Computed values

| crystal | system | method | remark | result |
|---|---|---|---|---|
| bare (211) face of Mo | recoil ejection of Mo from the surface, kick along the outward normal to Mo, 12 Mo-Mo bonds to the surface, 1.05 Å below the highest atom, 0.97 nm² cell at 0 K, one trajectory at 9.333 eV recoil | r2SCAN molecular dynamics | - | increase in potential energy at t = 107.24 fs 6.47 eV; increase in potential energy at t = 132.96 fs 7.27 eV; increase in potential energy at t = 164.48 fs 7.83 eV; increase in potential energy at t = 200.41 fs 8.19 eV; increase in potential energy at t = 242.41 fs 8.32 eV |
| p(2×2)-reconstructed clean Si(100) with buckled dimers | one impact of a neutral 25 eV Kr atom, normal incidence, aimed 0.1 Å from the topmost Si atom, impact parameters 0.10 Å to top-layer Si and 1.82 Å to Si lying 1.4 Å below the top, slab temperature 0 K, depth measured from the topmost host atom (negative above it) | r2SCAN molecular dynamics | one trajectory, not a mean | increase in potential energy at t = 610.3 fs 8.34 eV |